Computed values

* HfTi2Pd4Sb4 (space group I-42m): DFT-r2SCAN vibrational frequency with the highest IR intensity 212 1/cm, maximum IR mode intensity 645 km/mol, total IR intensity 2071 km/mol, highest infrared-active longitudinal optical mode frequency 243 1/cm
* Sr₃IrO₆ (space group R3̄): r2SCAN and HSE06 vibrational frequency with the highest IR intensity 533 1/cm, maximum IR mode intensity 2504 km/mol, total IR intensity 8532 km/mol, highest infrared-active longitudinal optical mode frequency 678 1/cm
* FeTa₃(PO₄)₆ (space group R3): r2SCAN+U and HSE06 vibrational frequency with the highest IR intensity 935 1/cm, maximum IR mode intensity 12190 km/mol, total IR intensity 48705 km/mol, highest infrared-active longitudinal optical mode frequency 1304 1/cm
* FeBr2 (space group C2/m): r2SCAN+U+rVV10 and HSE06 vibrational frequency with the highest IR intensity 153 1/cm, maximum IR mode intensity 169 km/mol, total IR intensity 347 km/mol, highest infrared-active longitudinal optical mode frequency 241 1/cm
* weberite-type Ho₃TaO₇: DFT-r2SCAN vibrational frequency with the highest IR intensity 292 1/cm, maximum IR mode intensity 1719 km/mol, total IR intensity 11407 km/mol, highest infrared-active longitudinal optical mode frequency 899 1/cm
* Hf₇ZrO₁₆ (space group I4̄m2): DFT-r2SCAN vibrational frequency with the highest IR intensity 463 1/cm, maximum IR mode intensity 9702 km/mol, total IR intensity 25637 km/mol, highest infrared-active longitudinal optical mode frequency 727 1/cm
* Cs₂AgBiBr₆ (space group Fm3̄m): r2SCAN+rVV10 and r2SCAN vibrational frequency with the highest IR intensity 149 1/cm, maximum IR mode intensity 1000 km/mol, total IR intensity 1255 km/mol, highest infrared-active longitudinal optical mode frequency 183 1/cm
* K3AuO (space group Pm-3m): r2SCAN+rVV10 and r2SCAN vibrational frequency with the highest IR intensity 264 1/cm, maximum IR mode intensity 932 km/mol, total IR intensity 1463 km/mol, highest infrared-active longitudinal optical mode frequency 317 1/cm
* SrIr2P2 (space group P3221): DFT-r2SCAN vibrational frequency with the highest IR intensity 342 1/cm, maximum IR mode intensity 1210 km/mol, total IR intensity 4350 km/mol, highest infrared-active longitudinal optical mode frequency 492 1/cm
* MgGa₂GeN₄ (space group I4̄2m): DFT-r2SCAN vibrational frequency with the highest IR intensity 564 1/cm, maximum IR mode intensity 3792 km/mol, total IR intensity 7145 km/mol, highest infrared-active longitudinal optical mode frequency 787 1/cm
* LuAlO₃ (space group Imma): DFT-r2SCAN vibrational frequency with the highest IR intensity 402 1/cm, maximum IR mode intensity 815 km/mol, total IR intensity 4020 km/mol, highest infrared-active longitudinal optical mode frequency 810 1/cm
* CsDyCdTe₃ (space group Cmcm): r2SCAN+rVV10 and r2SCAN vibrational frequency with the highest IR intensity 96 1/cm, maximum IR mode intensity 258 km/mol, total IR intensity 732 km/mol, highest infrared-active longitudinal optical mode frequency 174 1/cm